Simulation summary

formula	symmetry	method	remark	formation energy [eV per atom]
Pt4 Ti3	I4/mmm, no. 139	PET-OMat-S (machine-learned potential)	-	-0.83
Fe3 Mn1	R-3m, no. 166	DFT-LDA	doubtful: it includes the strain energy of another functional's geometry	0.07
S2 Se2 Sn1 Zn3	Cmm2, no. 35	GGA-PBEsol	-	-0.53
As1 K2 O4 Y1	P2/m, no. 10	HSE	doubtful: it includes the strain energy of another functional's geometry	-1.92
Nb2 Si10 Ta1 V2	I4/mmm, no. 139	MACE-MPA-0 (machine-learned potential)	-	-0.44
Sn2CdHgSe4	P2/m	r²SCAN	-	-0.35
Cl6 Mn2 Pb1	P-31m, no. 162	MACE-MPA-0 (machine-learned potential)	-	-1.26
O2 P2 Te1	I4/mmm, no. 139	SCAN+rVV10	-	-0.20
As2 La8 S1 Se1 Te4	C2/m, no. 12	HSE	-	-1.98
Ag12 Al5 Ga1	P-62m, no. 189	HSE	-	-0.07
Fe1 Ga1 Ir1 Mn1	F-43m, no. 216	RPA@PBEsol	doubtful: it includes the strain energy of another functional's geometry	-0.27
Ga1 Mg3 Y4	P4/mmm, no. 123	GGA-PBEsol	-	-0.24
Al2 C1 Cr5 N2	R-3m, no. 166	GGA-PBEsol	not the ground state	-0.35
Ag1 C4 P3	Ima2, no. 46	r²SCAN+D3(BJ)	-	0.90
As1 Co4 O4 P3	Cm, no. 8	HSE	doubtful: it includes the strain energy of another functional's geometry	-0.97
LiGaCl4	I-4	r²SCAN	-	-1.61
Ca1 Cu1 Ru1 Si2	I-4m2, no. 119	PET-OMat-S (machine-learned potential)	-	-0.50
Ag1 La4 Pd1 Sn8	Cm, no. 8	GGA-PBEsol	-	-0.71
Cr1 Mo1 N4 W2	P-62m, no. 189	PET-OMat-S (machine-learned potential)	-	-0.37
Br6 Cs1 K4 Rb1	C2/m, no. 12	DFT-LDA	-	-2.24
Ge4 Ir1 Pd2	P-1, no. 2	mBEEF	doubtful: it includes the strain energy of another functional's geometry	-0.38
La1 Pd1 Sb2	P4/nmm, no. 129	GGA-PBEsol	-	-0.91
Co1 H6 Na1 Zn1	P312, no. 149	SevenNet-0+D3(BJ) (machine-learned potential)	-	-0.14
Ir1 Ni2 Si4 V2	P3m1, no. 156	SCAN	-	-0.31